Computed values

Compound & Functional & Minimum W-W distance [angstrom] \\
\hline
the Σ89 (994)[1-10] symmetric tilt grain boundary in bcc W & r²SCAN & 2.46 \\